PNS in I212121; HSE06; calculated minimum direct band gap 3.74 eV
lithium hexafluoroantimonate in R-3; r2SCAN; clamped-ion dielectric permittivity ε(∞) 2.03; lowest optical phonon frequency at Γ 103 cm⁻¹; maximum phonon frequency ω_max at Γ (with NAC) 700 cm⁻¹